DFT results

According to r²SCAN, interstitial C in ScHf6N8 [Fm-3m] has a binding energy of a single interstitial C atom of -4.25 eV, a ΔV on adding one C atom of 11.8 Å3 and a difference in total cell magnetic moment (with minus without one interstitial C atom) of 0.00 Bohr magnetons. At the r²SCAN level, Ca$_{2}$Ni$_{16}$Ga [R3m, #160] shows a shear modulus G of 77 GPa and a Young modulus of 197 GPa. At the a hydrogen-like model (on r2SCAN's band mass) level, interstitial Ga in In4GeSe4 [Pa-3] (remark: a hydrogen-like estimate) shows an E$_{C}$ − E$_{D}$ of 0.01 eV. At the HSE06 level, GaAl$_{53}$N$_{54}$ [R3, #146] shows a computed band gap in the presence of spin-orbit coupling of 5.54 eV. According to r2SCAN+U, Ni$_{5}$ZrO$_{4}$(BO$_{3}$)$_{2}$ [Pnma, #62] has a bulk modulus B of 177 GPa. At the r2SCAN+rVV10 level, MgZn$_{3}$Se$_{4}$ [I-42m, #121] shows an average volume per atom of 23 Å3/atom. At the r²SCAN level, PrMgGe [I4/mmm] shows a shear modulus G of 47 GPa and a Young modulus of 113 GPa. At the r2SCAN+rVV10 level, TiRh$_{2}$Cu [Fm-3m, #225] shows a bulk modulus B of 224 GPa.